- half-Heusler ZrCoSb: r2SCAN high-frequency relative permittivity 17.0, lattice contribution to the permittivity ε_latt 9.27, refractive index 4.13, birefringence magnitude 0.000, reflectivity below the band gap 0.372, electronic polarizability volume 11.2 Å³ per formula unit
- orthorhombic TaMn2B4 (Immm, orthorhombic): r2SCAN high-frequency edge of the phonon DOS 823 cm^-1, mean phonon frequency 450 cm^-1, first-moment Debye temperature 864 K, largest gap in the phonon spectrum 120 cm^-1, zero-point vibrational energy 83.8 meV/atom, cv at 298 K 0.353 J g⁻¹ K⁻¹
- Ba2P2O7 (Pnma): r2SCAN formation energy from the elements -3.02 eV per atom
- tetragonal Zr3Pd4Bi2Sb2 (I-42m, tetragonal): r2SCAN high-frequency relative permittivity 18.8, lattice contribution to the permittivity ε_latt 3.03, refractive index 4.34, birefringence magnitude 0.137, reflectivity below the band gap 0.391, electronic polarizability volume 52.9 Å³ per formula unit